How well do first-principles methods describe Ti2GeC MAX phase (P63/mmc)?

Thermal expansion at 300 K
- expt.: 8.6 10⁻⁶/K (211 MAX phase, along c, high-temperature diffraction)
- calculated, PBEsol, quasi-harmonic to first order: 7.8 10⁻⁶/K
- calculated, fully quasi-harmonic phonons in HSE06 (with r2SCAN's k-mesh correction): 8 10⁻⁶/K
- calculated, r2SCAN, quasi-harmonic to first order: 8.1 10⁻⁶/K
- calculated, first-order quasi-harmonic phonons in HSE06 (with r2SCAN's k-mesh correction): 7.7 10⁻⁶/K
- calculated, PBEsol, fully quasi-harmonic: 8 10⁻⁶/K
- calculated, r²SCAN: 8.4 10⁻⁶/K

Resistivity at 300 K
- expt.: 30 μΩ cm (211 MAX phase, 300 K)
- calculated, r²SCAN: 18.58 μΩ cm
- calculated, GGA-PBEsol: 16.1 μΩ cm

Superconducting temperature
- expt.: 9.8 K (electrical resistance)
- calculated, anisotropic Eliashberg theory in PBEsol: 0.3 K
- calculated, isotropic Eliashberg theory in PBEsol: 0 K
- calculated, r2SCAN, by McMillan's formula: 0.22 K
- calculated, isotropic Eliashberg theory in r2SCAN: 0.2 K
- calculated, anisotropic Eliashberg theory in r2SCAN: 0.5 K
- calculated, r2SCAN, by Allen and Dynes formula: 0.22 K
- calculated, r²SCAN: 0.18 K